First-principles data

Q: What does HSE06 give for substitutional Sn on the Mo site in freestanding 2H-MoTe2 monolayer (remark: such sites, shapes and spins missed their lab check)?
A: The shortest Sn–Te interatomic distance at charge -2 is 2.87 Å and the Sn Bader charge, charge state -2 is 0.96 e.